Simulation summary

W6Se3S (space group Amm2); HISS (remark: doubtful: it includes the strain energy of another functional's geometry); alloy formation enthalpy from the I4/mmm parent compounds W3S2 and W3Se2: 66.34 meV per atom
W3SeS (space group Cmcm); OFR2 (remark: doubtful: it includes the strain energy of another functional's geometry); alloy formation enthalpy from the I4/mmm parent compounds W3S2 and W3Se2: 5.536 meV per atom